Calculations on C₁₁H₁₅AuCl₂N₂O₂ in P1 with rVV10 (remark: doubtful: the cell isn't fully relaxed) yield a heat of formation of -0.3 eV/atom.